Formula, Space group, System, experiment, Method, Remark, Ionization potential [eV]
triclinic SbAsP₂, P1, "2D sheet, 1 ML", -, PBE+D3, doubtful, 3.9
InAl2N3, P3m1, "(11-20) surface, 8.1 Å film", -, r2SCAN, -, 5.3
GaSe (gallium(II) selenide), -, 2D sheet, -, LAK, -, 6.2
SnBiSbS₄, -, 2D sheet, -, revTPSS, doubtful, 5.8
orthorhombic In₂GaAs₂Sb(010) surface, Imm2, 6.4 Å thick layer, -, r2SCAN+D3(BJ), -, 4.7
wurtzite zinc sulphide(101̄0) surface, -, 13.3 Å thick layer, ZnS (phase not stated): ionisation energy 7.5 eV (photothreshold), PBEsol, -, 6.0
cubic CaCl₂ (calcium chloride), Fm3̄m, "(110) slab, 11.7 Å thick layer", -, PBE, -, 6.2
monoclinic titanium rhodium chloride TiRhCl₆, C2, "2D sheet, 1 ML", -, PBE+D3(BJ), doubtful: the cell's symmetry or starting geometry may have kept it from a lower structure, 5.3